Calculated properties

monoclinic HfO2 (P21/c), C on O's site next to Mg on Hf's site, charge -1, spin 1/2, on the O site with 3 Hf at a mean 2.08 Å, about C1 symmetry, nucleus: Hf with 6 O at 1.98 to 2.32 Å and 1 C at 2.47 Å, 2.47 Å from the atom with the most spin / HSE06 (remark: this charge is never the stable one; the isotropic part lacks core polarization) / ¹⁷⁷Hf HFC principal value Aii (lowest in magnitude) 51.6 MHz / ¹⁷⁷Hf principal hyperfine coupling constant (middle by magnitude) 51.7 MHz / principal component of A(¹⁷⁷Hf) with the largest absolute value 65.5 MHz